Calculations on HfCr2N in P4/nmm, tetragonal with PBEsol+DMFT yield a maximum long-time d-shell magnetic moment in the paramagnetic phase of 0.321 μ_B, a max. instantaneous d moment of 2.048 μ_B and a mass enhancement factor of 1.426. With PBEsol+DMFT, we obtain for W3MoS3Se5 in P3m1, trigonal (at 4.5 GPa) a maximum long-time d-shell magnetic moment in the paramagnetic phase of 0.033 μ_B and a max. instantaneous d moment of 1.743 μ_B. Calculations on HfVCN in P-6m2, hexagonal (in the HfNbCN lattice) with PBEsol+DMFT yield a maximum long-time d-shell magnetic moment in the paramagnetic phase of 0.253 μ_B, a max. instantaneous d moment of 1.799 μ_B and a mass enhancement factor of 1.274. Calculations on Mo3In in P4/mmm, tetragonal with PBEsol+DMFT yield a maximum long-time d-shell magnetic moment in the paramagnetic phase of 0.130 μ_B, a max. instantaneous d moment of 1.785 μ_B and a mass enhancement factor of 1.145.